| Formula | Space group | System | Theory | Remark | Result |
|---|---|---|---|---|---|
| the reactant complex of the gas-phase abstraction Hf(CH3O)4 + NH2 → Hf(CH3O)3(HCHO) + NH3 | - | doublet | ωB97M-V//ωB97X-D3(BJ) | not checked against measurements | H − H(separated reactants) at 298 K -43.7 kJ mol⁻¹ |
| non-crystalline In-Zn oxide of metal composition In:Zn = 5:1 | - | O atom (neighbours In at 2.14 Å (which has 4 O), In at 2.21 Å (6 O), Zn at 2.28 Å (4 O), In at 2.33 Å (5 O)), defect-free, quenched sample 7, rearranged to a lower form, 1 eV broadening, energy scale calibrated to ZnO's measured peak | r²SCAN with half a core hole | not checked against measurements; a learned potential made the glass | cross section at the 1st of 3 maxima in the O K-edge NEXAFS spectrum 1.18 Mb; absolute height of the 2nd of 3 peaks in the oxygen K-edge absorption spectrum 0.88 Mb; O K-edge XAS peak height (absolute cross section, 3rd of 3 peaks) 0.58 Mb |
| substitutional Zn at a top-layer Sc site of the Sc-terminated ScSi(010) surface | - | axes c < a < b | BEEF-vdW on rescaled rev-vdW-DF2 geometries | the same calculation in rev-vdW-DF2 missed its lab check on pure metals | Zn_Sc defect formation energy with chemical potentials from solid Zn and solid Sc 1.93 eV; segregation energy relative to the equivalent site 4.8 Å below the surface (negative if this site is favored) -0.68 eV |
| gaseous MnCp(CO)(NH3)⁻ | - | quartet, in loosely held pieces, anion of: ammine(carbonyl)(cyclopentadienyl)manganese | ωB97X-D3(BJ) | - | Hirshfeld charge on Mn 0.04 e; Hirshfeld ρs(Mn) 3.50 |
| hydroxylated wurtzite ZnO(0001), with 5.6 bridging OH per nm² | - | ordered monolayer of the aminosilane C12H29NSi (O-H* + R-SiMe2(NMe2) → O-SiMe2R* + HNMe2, R = octyl), 2.22 molecules per nm², 2 per cell | rev-vdW-DF2 | this kind of calculation missed its lab check; the polar slab has an unscreened field; such changes were mostly too negative | surface-dipole contribution to the work function change on coating (vacuum-level step, no band bending) 0.66 eV |
| RuAl | Pm-3m | Re on Ru's site | r2SCAN meta-GGA | - | Bader charge on Re -1.72 e; Re site moment, m(Re) 0.9 μB; nearest Re–Al separation 2.66 angstrom; nearest Re–Ru separation 2.90 angstrom |
| F_O in amorphous In-Ga-Zn-O (In:Ga:Zn = 2:3:1) | - | at an O site originally bonded to Ga at 1.94 Å, Ga at 2.06 Å, In at 2.23 Å, In at 2.37 Å | r2SCAN meta-GGA | a learned potential made the glass; not checked against measurements; one site in one model | Fermi level, counted upwards from the conduction band minimum, at which the ion takes two electrons and parts into a neutral O vacancy and a distant ion (charge +1) 0.97 eV |
| β-ZrF4(-111) | - | ligand transfer F* + GaCl3 → Cl* + GaFCl2, which hands Cl to a top Zr atom (originally bonded to 6 F), 1.80 nm² cell | HSE06-D3(BJ)//r²SCAN+rVV10 | not checked against measurements | adsorption energy before reaction (negative if bound) -1.13 eV; overall reaction energy, separated reactants to separated products 0.62 eV; energy of the adsorbed product state with respect to the separated reactants -0.52 eV; desorption energy of the product molecule 1.14 eV |
| C | Fd-3m | W on C's site, charge -1, spin 1/2, about D2d symmetry, nucleus: C with 4 C at 1.52 to 1.55 Å, 3.93 Å from the atom with the most spin, mean of 4 alike | r²SCAN on HSE06 geometries | - | ∫(ρ↑ − ρ↓) dV over the atom's Voronoi cell 0.005 electrons |
| Ta at the Σ5 (210)[001] symmetric tilt grain boundary in bcc W | - | most stable site, one solute atom per 0.90 nm² | r2SCAN meta-GGA | - | nearest W neighbour distance from the Ta solute 2.78 angstrom; net atomic charge of the Ta solute (Bader) 0.89 e; Voronoi cell volume of the Ta solute 19.0 Å3 |
| amorphous In-Ga-Zn oxide (In:Ga:Zn = 1:4:1) | - | O atom (bonded to 3 Ga; 2.99 Å from the defect) at an O vacancy holding one H (charge +1; as H on metal; the missing O was bonded to 1 In and 3 Ga; nearest metals Ga at 1.9 Å, Ga at 2.1 Å, Ga at 2.5 Å, In at 2.5 Å and Ga at 3.2 Å) | r2SCAN meta-GGA | such values missed their lab check; a learned potential made the glass | ¹⁷O quadrupole coupling C_Q (eQV_zz/h) 5.14 MHz; asymmetry ηQ of the quadrupole coupling tensor 0.15 |
| (OH + H)/Ge(100)-(2×1) with one pair on every dimer and all pairs oriented alike along the row | - | band of the Hf-N stretch of N bonded to two C and Hf (mixed with the rock of CH3 bonded to N; symmetric N-C stretch of CH3 bonded to N; 2 modes per cell) at the reacting site after the step O-H* + Hf(NMe2)4 → O-Hf(NMe2)3* + HNMe2, 1.3 nm² cell | rev-vdW-DF2 | the product may have lower forms | harmonic vibrational frequency (intensity-weighted average) 506 cm-1 |
| wurtzite AlN | P63mc | titanium-yttrium pair (Ti_Al–Y_Al), charge 0, spin 1/2, about Cs symmetry, nucleus: Ti with 4 N at 1.96 to 2.05 Å, part of the defect and with the most spin | r²SCAN on HSE06 geometries | transition-metal guests' couplings missed their lab check; much of the isotropic part may be the PAW potential's error; the orbital term is left out, and may be large; in a test radical the isotropic part was over 25% off the all-electron value | A_iso(⁴⁷Ti) 18.5 MHz |
| Mo | Im-3m | Mg_Mo + O_i defect complex, 108-site supercell | RPBE on rescaled r²SCAN geometries | not checked against measurements; the interaction reaches far, so further shells and periodic images may matter | binding energy of the lowest-energy configuration found (positive = attractive) 1.123 eV |
| monoclinic HfO2 | P21/c | Na on Hf's site, charge -3 | r²SCAN + T-matrix | not checked against measurements; the defect's scattering is probably a little low; a charged defect's resonance can depend on the cell's size; the host's anharmonic force constants fit less well than usual | lowest frequency of resonant phonon scattering, identified from phase shifts, sharp or broad 4.4 THz |
| gaseous RuHF2 | - | name: difluorohydridoruthenium | G0W0@ωB97X-D3(BJ)//ωB97X-D3(BJ) | not checked against measurements | electron binding energy of occupied level 1, numbered downward from the highest with degenerate levels taken together 10.6 eV; electron binding energy of occupied level 2, numbered downward from the highest with degenerate levels taken together 11.2 eV; electron binding energy of occupied level 3, numbered downward from the highest with degenerate levels taken together 11.4 eV; electron binding energy of occupied level 4, numbered downward from the highest with degenerate levels taken together 12.1 eV; electron binding energy of occupied level 5, numbered downward from the highest with degenerate levels taken together 13.3 eV; electron binding energy of occupied level 6, numbered downward from the highest with degenerate levels taken together 14.0 eV |